{"compound": "Bi1 Sb1 Te3", "space_group": "P2/m, No. 10", "system": "Be_Bi, ordered compound, μ_i set to the pure elements", "method": "rev-vdW-DF2 with HSE06 band edges", "remark": "an unsure finite-size correction; not checked against measurements", "energy of defect formation with the Fermi level at the gap centre [eV]": 0.51, "lowest-formation-energy charge state at midgap [e]": -1}
{"compound": "β-ZrF₄(100) with one ZrF₄ adunit", "system": "ligand transfer F* + AlCl(CH3)2 → CH3* + AlFCl(CH3), which hands CH3 to the added Zr atom (originally bonded to 6 F), 1.54 nm² slab cell", "method": "r2SCAN+rVV10", "remark": "not checked against measurements; a surface atom is also pulled from its site; the product has a lower form", "energy change of reaction, separated reactants to products after desorption [eV]": 1.39, "desorption energy (E_des) of the gas-phase product [eV]": 2.86}